Calculated properties

r²SCAN on HSE06 geometries gives the complex formed by a Fe atom occupying a Ga lattice site and a S atom occupying a N lattice site (Fe_Ga–S_N) in gallium nitride (GaN) (+1 charge state, S = 5/2, near-C3v symmetry) a spin population summed over all Fe atoms of 3.92 electrons, a spin population summed over all Ga atoms of 0.13 electrons, a spin population summed over all N atoms of 0.81 electrons and a spin population summed over all S atoms of 0.14 electrons. PBEsol on HSE06 geometries predicts that a Fe atom occupying a Mg lattice site (Fe_Mg) in magnesium oxide (MgO) (q = +1, S = 5/2, near-Oh symmetry) has a spin population summed over all Fe atoms of 4.02 electrons, a spin population summed over all Mg atoms of 0.05 electrons and a spin population summed over all O atoms of 0.93 electrons.